PBE0-D3(BJ) run on gas-phase reaction [BCl2(OEt)]2 → 2 BCl2(OEt) (remark: not checked against measurements) finished: ΔH_298K of dissociation = 42.0 kJ mol⁻¹, entropy change of the reaction at 298 K and 1 bar = 219 J/(mol K)
ωB97M-V//PBE0-D3(BJ) run on gas-phase reaction [IrCl(PF3)2]2 → 2 IrCl(PF3)2 (remark: not checked against measurements) finished: ΔH_298K of dissociation = 223.2 kJ mol⁻¹, free energy change ΔG for the reaction at 298 K, 1 bar = 164 kJ mol⁻¹, free energy change ΔG for the reaction at 500 K, 1 bar = 122 kJ mol⁻¹, free energy change ΔG for the reaction at 700 K, 1 bar = 80 kJ mol⁻¹
ωB97M(2)//PBE0-D3(BJ) run on gas-phase reaction [GaH2F]2 → 2 GaH2F (remark: not checked against measurements) finished: ΔH_298K of dissociation = 161.2 kJ mol⁻¹
ωB97M-V//PBE0-D3(BJ) run on gas-phase reaction Al2Cl6 → 2 AlCl3 finished: ΔH_298K of dissociation = 129.2 kJ mol⁻¹, free energy change ΔG for the reaction at 298 K, 1 bar = 79 kJ mol⁻¹, free energy change ΔG for the reaction at 500 K, 1 bar = 42 kJ mol⁻¹, free energy change ΔG for the reaction at 700 K, 1 bar = 7 kJ mol⁻¹